Computed values

Calculations on the (100) surface of CsNa2TaS4 [I-42m] (14.4 Å film) with DFT (LDA) (remark: doubtful: it includes the strain energy of another functional's geometry) yield a surface energy of 0.27 J m-2.
With DFT (r2SCAN), we obtain for the Rh7In3(110) surface [C2/m] (7.7-Å-thick slab) a surface energy of 1.88 J m-2.
Calculations on the Y2PdGe(010) surface [Amm2] (7.7-Å-thick slab) with TM (remark: doubtful: it includes the strain energy of another functional's geometry) yield a surface energy of 1.58 J m-2.
With r2SCAN+SOC, we obtain for the (010) surface of Sc3SiSe2 [C2/c] (11.4 Å film) (remark: doubtful: it includes the strain energy of another functional's geometry) a surface energy of 1.57 J m-2.
Calculations on the (11-20) surface of NiAs-type NbS [P63/mmc] (9.8 Å film) with DFT (PBEsol) yield a surface energy of 1.36 J m-2.
With DFT (LDA), we obtain for the (110) surface of AuZnGe [F-43m] (10.7 Å film) (remark: doubtful: it includes the strain energy of another functional's geometry) a surface energy of 0.94 J m-2.
Calculations on the (110) surface of MgRh2Al [P4/mmm] (6.4 Å film) with hybrid DFT (HSE06) (remark: doubtful: it includes the strain energy of another functional's geometry) yield a surface energy of 2.01 J m-2.
Calculations on the (11-20) surface of Co5NiCu [R3m] (3.7 Å film) with DFT (r2SCAN) yield a surface energy of 2.46 J m-2.
With DFT (LDA), we obtain for the Mg2PdBi(110) surface [P4/mmm] (4.6-Å-thick slab) (remark: doubtful: it includes the strain energy of another functional's geometry) a surface energy of 0.84 J m-2.
With DFT (r2SCAN), we obtain for the In3AlSb4(100) surface [C2/m] (21.0-Å-thick slab) a surface energy of 0.47 J m-2.
Calculations on the Sr8Ag(100) surface [I4/mmm] (13.7-Å-thick slab) with DFT (r2SCAN) yield a surface energy of 0.34 J m-2.
Calculations on the YSiO(11-20) surface [R-3m] (9.4-Å-thick slab) with DFT (PBEsol) yield a surface energy of 1.44 J m-2.
Calculations on the GaAl4AsSb4(11-20) surface [R3m] (6.4-Å-thick slab) with PET-OMat-S (machine-learned potential) yield a surface energy of 0.53 J m-2.
With PBEsol+D3(BJ), we obtain for the SrTe(10-10) surface [P63/mmc] (4.0-Å-thick slab) a surface energy of 0.73 J m-2.
Calculations on the YCoSb2(101) surface [P4/nmm] (7.8-Å-thick slab) with MACE-MPA-0 (machine-learned potential) yield a surface energy of 0.64 J m-2.
Calculations on the Ta6Nb(10-11) surface [R-3] (8.2-Å-thick slab) with r2SCAN+SOC (remark: doubtful: it includes the strain energy of another functional's geometry) yield a surface energy of 2.84 J m-2.